crystal & space group & system & method & result \\
\hline
RuIr & I4_1/amd, tetragonal & - & r2SCAN meta-GGA & D(E) averaged from about 0.4 eV below to about 0.4 eV above E_F 0.931 states/eV per atom \\
Ca4Pd3Zn & Pmm2, orthorhombic & - & r2SCAN+rVV10 & D(E) averaged from about 0.4 eV below to about 0.4 eV above E_F 0.429 states/eV per atom \\
CrNi9Cu2 & P4/mmm, tetragonal & - & r2SCAN meta-GGA & D(E) averaged from about 0.4 eV below to about 0.4 eV above E_F 1.052 states/eV per atom; spin polarization near the Fermi level -34.74 %; maximum site-projected spin moment 2.304 Bohr magnetons \\
Zr3IrRhAuZn3 & P3, trigonal & - & rVV10 & D(E) averaged from about 0.4 eV below to about 0.4 eV above E_F 0.615 states/eV per atom \\
Sn4SbAs2 & I-42m, tetragonal & - & mBEEF & D(E) averaged from about 0.4 eV below to about 0.4 eV above E_F 0.336 states/eV per atom \\
Zr2TiSnTe8 & P2/m, monoclinic & selenium atom occupying a tellurium lattice site (Se_Te) (next to 1 Sn, 1 Ti and 1 Zr), 1 in 16 & HSE12s & D(E) averaged from about 0.4 eV below to about 0.4 eV above E_F 0.312 states/eV per atom \\
Ag3SnSe4 & Fmm2, orthorhombic & - & DFT-LDA & D(E) averaged from about 0.4 eV below to about 0.4 eV above E_F 0.519 states/eV per atom \\
Ta3B4 & Immm, orthorhombic & - & HSE06 hybrid DFT & D(E) averaged from about 0.4 eV below to about 0.4 eV above E_F 0.229 states/eV per atom \\